{"formula": "Co3Ru2Si10", "sg": "R-3m", "xc": "DFT (PBE)", "formation enthalpy [eV/atom]": -0.32}
{"formula": "Ga4TeSeS2", "sg": "P3m1", "xc": "optB88-vdW", "formation enthalpy [eV/atom]": -0.61}
{"formula": "O7Pb3PtZr", "sg": "I4mm", "xc": "SevenNet-0 (machine-learned potential)", "formation enthalpy [eV/atom]": -1.46}
{"formula": "CdMnTe2", "sg": "P-3m1", "xc": "SevenNet-l3i5 (machine-learned potential)", "remark": "not the ground state", "formation enthalpy [eV/atom]": -0.21}
{"formula": "ordered TlGaS0.25Se1.75", "sg": "P3m1", "xc": "PBE+D3(BJ)", "formation enthalpy [eV/atom]": -0.32}
{"formula": "CdO4Sn3", "sg": "P4mm", "xc": "MACE-MPA-0 (machine-learned potential)", "remark": "doubtful: it includes the strain energy of another functional's geometry", "formation enthalpy [eV/atom]": -1.26}
{"formula": "CoFe2Ni", "sg": "P4/mmm", "xc": "DFT (PBEsol)", "formation enthalpy [eV/atom]": 0.04}
{"formula": "GeAs2S2Te2", "sg": "I-4m2", "xc": "PET-MAD-S 1.6 (machine-learned potential)", "formation enthalpy [eV/atom]": 0.13}
{"formula": "MoZn3", "sg": "Pm-3m", "xc": "PET-OMat-S (machine-learned potential)", "formation enthalpy [eV/atom]": -0.03}
{"formula": "NbP", "sg": "F-43m", "xc": "DFT (r2SCAN)", "remark": "doubtful: it includes the strain energy of another functional's geometry", "formation enthalpy [eV/atom]": -0.15}
{"formula": "Mg2Zn2STe3", "sg": "Pmm2", "xc": "PET-OMat-S (machine-learned potential)", "formation enthalpy [eV/atom]": -0.74}
{"formula": "Hg2Li3O6Sb", "sg": "C2/m", "xc": "DFT (r2SCAN)", "remark": "doubtful: it includes the strain energy of another functional's geometry", "formation enthalpy [eV/atom]": -1.42}